Formula & Symmetry & Functional & Remark & Top optical phonon [cm⁻¹] \\
\hline
LaYSc2O6 & R32 & MACE-MPA-0 (machine-learned potential) & without LO-TO splitting & 664 \\
Ga$_{3}$AsSb$_{2}$ & Imm2, orthorhombic & DFT-PBEsol & without LO-TO splitting & 255 \\